Computed values

With phonons alone in PBEsol, with the spins held in order, at 300 K, we obtain for Gd2Mn2Ni5Cu3 (R3m) a phonon-limited electron mean free path at 300 K of 10.8 nm and an intrinsic (phonon-limited) resistivity ρ at 300 K of 33.11 μΩ·cm.
With r²SCAN+U, we obtain for Cs2MnO2 (Ibam) a calculated E_g^dir of 1.77 eV and a calculated band gap with SOC of 1.56 eV.
Calculations on NaCaCu2H6 (P4/mmm, no. 123) with DFT-r2SCAN yield a r2SCAN resistivity of a square wire of width 8 nm at 300 K, including any spin-orbit correction of 19.0 μΩ·cm, a r2SCAN Drude scattering time τ of electrons at 300 K, including any SOC correction of 23.0 fs, a ρ_ph(77 K) from Ziman's formula (r2SCAN, with any SOC correction) of 0.44 μΩ·cm, a ħω_p (r2SCAN, incl. any SOC correction) of 4.81 eV, a temperature coefficient of resistivity (TCR) due to electron-phonon scattering at 300 K of 0.734 % per K and a ρ_max/ρ_min over directions (r2SCAN, SOC-corrected where applicable) of 1.06.
Calculations on Gd8Sc8W7TeO48 (P1) with DFT-HSE06 yield a calculated VBM–CBM gap of 3.9 eV.
Calculations on Li5Si2B12 (P21/m) with DFT-r2SCAN yield an enthalpy of formation of -0.2 eV/atom.
With DFT-HSE06, we obtain for LiGeBO3 (P6_3, no. 173) an enthalpy of formation of -2.0 eV/atom.
Calculations on SmMnSbO (P4/nmm, no. 129) with DFT-r2SCAN (remark: 4f moments left out) yield a total magnetic moment per atom of 0.0 μ_B/atom.
With DFT-PBEsol, we obtain for the AuCu3-type LuGa3(211) surface a surface energy σ of 1.1 J/m².
Calculations on WO3 (tungstia) (P6cc, no. 184) (element: H) with DFT-HSE06 yield an average binding energy E_b of H inserted into the lattice voids of 0.44 eV, a volumetric swelling on hydrogen uptake of -0.1 % and a calculated band gap after filling with hydrogen of 0.00 eV.
With DFT-r2SCAN, we obtain for K2AuP (Cmcm) an enthalpy of formation of -0.6 eV/atom.
With BSE on r²SCAN, we obtain for MgAlNOF6 (Ima2) an O K-edge XLD of 13.72 Mb and an energy of the first O K-edge peak below the conduction band minimum (BSE) of 7.6 eV.
Calculations on wurtzite aluminium antimonide (P6_3mc, no. 186) (temperature: 900, carriers: electrons, doping: 19) with DFT-r2SCAN yield an effective polar phonon energy of 41 meV and an AMSET input longitudinal modulus of 98 GPa.
With DD-r²SCANH with spin-orbit coupling, we obtain for Mg2Hf(CN2)N2 (P-3m1, no. 164) a smallest vertical gap relative to the band gap E_g, both from DD-r2SCANH of 0.87 eV.
Calculations on WZ aluminium arsenide (temperature: 300, bands: hse06, carriers: holes, doping: 19) with r²SCAN's bands fitted to HSE06's (without spin-orbit coupling) yield a HSE06 band gap of the band structure used of 2.40 eV.
Calculations on BaGe2Te5 (I-42m, no. 121) with G0W0@r²SCAN (with r²SCAN's spin-orbit coupling added) yield a calculated smallest direct gap from G0W0 with spin-orbit coupling of 1.84 eV and a calculated energy difference between the lowest direct and fundamental quasiparticle gaps (G₀W₀ including spin–orbit coupling) of 0.13 eV.
With G0W0@r²SCAN (with r²SCAN's spin-orbit coupling added), we obtain for ordered Cs1.5Rb0.5PbGe (C2, no. 5) a calculated smallest direct gap from G0W0 with spin-orbit coupling of 1.63 eV and a calculated energy difference between the lowest direct and fundamental quasiparticle gaps (G₀W₀ including spin–orbit coupling) of 0.13 eV.
With DFT-r2SCAN, we obtain for the Mn2Co4InSn(11-20) surface (R-3m, no. 166) a surface energy σ of 1.7 J/m².
With DFT-HSE06, we obtain for LaNb3O6 (P6_322, no. 182) a calculated VBM–CBM gap of 2.1 eV.
Calculations on SrCaScN2 (P3m1, no. 156) with DFT-r2SCAN yield an enthalpy of formation of -1.2 eV/atom.
Calculations on Ni3GeO6 (R-3, no. 148) with r²SCAN+U yield a total magnetic moment per atom of 0.0 μ_B/atom.
Calculations on Ra2LuTaO6 (Fm-3m) with PBE0, of the electrons alone, at long wavelengths yield an optical birefringence of 0.000 and a real part of the refractive index of 2.036.
Calculations on Ba6Fe4Ga2Si3O21 (P2, no. 3) with r²SCAN+U yield an enthalpy of formation of -2.7 eV/atom.
Calculations on the CaMnB4(210) surface (P4/mmm, no. 123) with DFT-r2SCAN yield an electron work function of 2.9 eV.
With Boltzmann equation in PET-MAD, on a structure that the potential relaxed and DFT didn't, we obtain for BaSr2Ta2Si2N8 (Pca21) (temperature: 300) an average lattice thermal conductivity at 300 K from the Boltzmann transport equation with a machine-learned potential of 1.11 W/m·K, a largest principal value of the lattice thermal conductivity tensor at 300 K (machine learning interatomic potential, phonon BTE) of 1.32 W/m·K, a lowest directional lattice thermal conductivity at 300 K from the Boltzmann transport equation with a machine-learning interatomic potential of 1.00 W/m·K, a κ_L,max/κ_L,min at 300 K (MLIP, BTE) of 1.32, an isotopically pure mean κ_L at 300 K (MLIP, BTE) of 1.11 W/m·K and an average phonon linewidth as a percentage of frequency at 300 K from a BTE calculation with a machine learning potential (MLP) of 3.22 %.